First-principles data

Task: estimate the r²SCAN result for Zn2Au2Mg2La (space group R-3m).
Answer: main component Vzz of the EFG tensor at Au 21.6 ×10²¹ V/m²

Q: What does r²SCAN give for Sn4Ir2Y3 (space group C2/m)?
A: The main component Vzz of the EFG tensor at Ir is 12.5 ×10²¹ V/m², the asymmetry parameter η of the Ir EFG tensor is 0.65, the abs(CQ) for Ir is 247 MHz and the frequency of the uppermost Ir NQR line is 132 MHz.

Q: What does r²SCAN give for Pt2HfScCa (space group I-4m2)?
A: The main component Vzz of the EFG tensor at Pt is -22.8 ×10²¹ V/m² and the asymmetry parameter η of the Pt EFG tensor is 0.18.

Q: What does r²SCAN give for UAuSr2S5 (space group Cmc2_1)?
A: The main component Vzz of the EFG tensor at Au is 30.3 ×10²¹ V/m², the asymmetry parameter η of the Au EFG tensor is 0.83, the abs(CQ) for Au is 401 MHz and the frequency of the uppermost Au NQR line is 222 MHz.

Q: What does r²SCAN give for AuSb (space group P6_3/mmc)?
A: The main component Vzz of the EFG tensor at Au is -5.67 ×10²¹ V/m², the asymmetry parameter η of the Au EFG tensor is 0.00, the abs(CQ) for Au is 75.0 MHz and the frequency of the uppermost Au NQR line is 37.5 MHz.

Task: estimate the r²SCAN result for Mg2ZrIr2 (space group Cmmm).
Answer: main component Vzz of the EFG tensor at Ir 3.17 ×10²¹ V/m², asymmetry parameter η of the Ir EFG tensor 0.47, abs(CQ) for Ir 62.6 MHz and frequency of the uppermost Ir NQR line 32.4 MHz

Q: What does r2SCAN+rVV10 give for Hg2TlRbBr8 (space group P-1)?
A: The main component Vzz of the EFG tensor at Hg is -33.7 ×10²¹ V/m², the asymmetry parameter η of the Hg EFG tensor is 0.66, the abs(CQ) for Hg is 316 MHz and the frequency of the uppermost Hg NQR line is 169 MHz.

Q: What does r²SCAN give for Ga2IrNiCa (space group I-4m2)?
A: The main component Vzz of the EFG tensor at Ni is -0.30 ×10²¹ V/m².

Q: What does r²SCAN give for Ga2ZnIr2 (space group P4/mbm)?
A: The main component Vzz of the EFG tensor at Ir is -14.6 ×10²¹ V/m², the asymmetry parameter η of the Ir EFG tensor is 0.62, the abs(CQ) for Ir is 288 MHz and the frequency of the uppermost Ir NQR line is 153 MHz.

Q: What does r²SCAN give for PtNi (space group P4/nmm)?
A: The main component Vzz of the EFG tensor at Pt is 2.38 ×10²¹ V/m² and the asymmetry parameter η of the Pt EFG tensor is 0.00.

Task: estimate the r²SCAN result for Pt2BaGe2 (space group Cmcm).
Answer: main component Vzz of the EFG tensor at Pt 22.7 ×10²¹ V/m² and asymmetry parameter η of the Pt EFG tensor 0.46

Q: What does r²SCAN give for Ag3Au2In2 (space group C2/m)?
A: The main component Vzz of the EFG tensor at Au is 4.34 ×10²¹ V/m², the asymmetry parameter η of the Au EFG tensor is 0.27, the abs(CQ) for Au is 57.4 MHz and the frequency of the uppermost Au NQR line is 29.1 MHz.

Q: What does r2SCAN+rVV10 give for KBiHgSe3 (space group P21/m)?
A: The main component Vzz of the EFG tensor at Hg is 16.0 ×10²¹ V/m², the asymmetry parameter η of the Hg EFG tensor is 0.46, the abs(CQ) for Hg is 150 MHz and the frequency of the uppermost Hg NQR line is 77.4 MHz.

Task: estimate the r²SCAN result for PtAg6Au8 (space group R-3).
Answer: main component Vzz of the EFG tensor at Pt -3.96 ×10²¹ V/m² and asymmetry parameter η of the Pt EFG tensor 0.00

Q: What does r²SCAN give for PtRh8La3 (space group R-3m)?
A: The main component Vzz of the EFG tensor at Pt is -27.5 ×10²¹ V/m² and the asymmetry parameter η of the Pt EFG tensor is 0.00.

Task: estimate the r²SCAN result for Os2CaP2 (space group I4/mmm).
Answer: main component Vzz of the EFG tensor at Os 12.2 ×10²¹ V/m² and asymmetry parameter η of the Os EFG tensor 0.00

Task: estimate the r²SCAN result for LaYAuZn (space group P4mm).
Answer: main component Vzz of the EFG tensor at Au -10.3 ×10²¹ V/m², asymmetry parameter η of the Au EFG tensor 0.00, abs(CQ) for Au 137 MHz and frequency of the uppermost Au NQR line 68.4 MHz

Q: What does r²SCAN give for Rh2CoLa8 (space group C2/m)?
A: The main component Vzz of the EFG tensor at Co is -9.10 ×10²¹ V/m², the asymmetry parameter η of the Co EFG tensor is 0.48, the abs(CQ) for Co is 92.4 MHz, the frequency of the uppermost Co NQR line is 19.3 MHz, the main component Vzz of the EFG tensor at Rh is 8.39 ×10²¹ V/m² and the asymmetry parameter η of the Rh EFG tensor is 0.89.

Q: What does r²SCAN give for Ga3AuNa (space group I4mm)?
A: The main component Vzz of the EFG tensor at Au is -19.4 ×10²¹ V/m² and the asymmetry parameter η of the Au EFG tensor is 0.00.

Q: What does r²SCAN give for AlAuSr2 (space group P2_1/m)?
A: The main component Vzz of the EFG tensor at Au is -23.3 ×10²¹ V/m², the asymmetry parameter η of the Au EFG tensor is 0.06, the abs(CQ) for Au is 308 MHz and the frequency of the uppermost Au NQR line is 154 MHz.

Task: estimate the r²SCAN result for IrNiFe6 (space group Cmmm).
Answer: main component Vzz of the EFG tensor at Ni 0.67 ×10²¹ V/m², abs(CQ) for Ni 2.61 MHz, frequency of the uppermost Ni NQR line 1.31 MHz, main component Vzz of the EFG tensor at Ir 11.8 ×10²¹ V/m² and asymmetry parameter η of the Ir EFG tensor 0.28

Task: estimate the r2SCAN+rVV10 result for In2AuAgSe4 (space group I-42m).
Answer: main component Vzz of the EFG tensor at Au -6.14 ×10²¹ V/m², asymmetry parameter η of the Au EFG tensor 0.00, abs(CQ) for Au 81.2 MHz and frequency of the uppermost Au NQR line 40.6 MHz

Q: What does r2SCAN+rVV10 give for In5AuSe8 (space group C2)?
A: The main component Vzz of the EFG tensor at Au is 5.05 ×10²¹ V/m², the asymmetry parameter η of the Au EFG tensor is 0.41, the abs(CQ) for Au is 66.8 MHz and the frequency of the uppermost Au NQR line is 34.3 MHz.

Task: estimate the r²SCAN result for hollandite-type Ir4KO8 (space group I4/m).
Answer: main component Vzz of the EFG tensor at Ir 11.1 ×10²¹ V/m², asymmetry parameter η of the Ir EFG tensor 0.92, abs(CQ) for Ir 220 MHz and frequency of the uppermost Ir NQR line 124 MHz